## AgAu4Pd in P-6m2, at 6 GPa
DFT-PBEsol results
remark: doubtful
electronic density of states near the Fermi level (within about 0.2 eV): 0.332 states/eV per atom

## AsGaInSb in R3m
PET-MAD-S 1.6 (machine-learned potential) results
remark: without LO-TO splitting
ω_max(Γ): 223 cm-1

## Cs4GaTaCl12 in R-3m
DFT-PBEsol results
density: 3.649 g/cm3
average nearest-neighbour interatomic distance: 2.593 Å
length of lattice vector a: 7.290 Å
c-axis lattice parameter: 35.82 Å
average of the 6 shortest interatomic distances from the Ta site: 2.355 Å

## LaLuO3 in P3m1, -2% biaxial strain in the (0001) plane
DFT-PBEsol results
perpendicular strain ε_⊥ along the (0001) normal: 2.324 %

## CdCl2, sheet
PET-OMat-S (machine-learned potential) results
mean 2D Young's modulus: 23.83 N/m

## Br2MnO2Sn in Pmm2
rev-vdW-DF2 results
electronic density of states near the Fermi level (within about 0.4 eV): 0.234 states/eV per atom
largest local magnetic moment (spin contribution): 4.276 μ_B

## Pb3Se4Zn in R-3m
DFT-PBE results
remark: doubtful: the gap is so narrow that the bands may be inverted
hole effective mass (harmonic mean over directions): 0.126 m_e

## Mo5N6W in C2/m
PET-OMAD-S (machine-learned potential) results
formation energy per atom: -0.59 eV per atom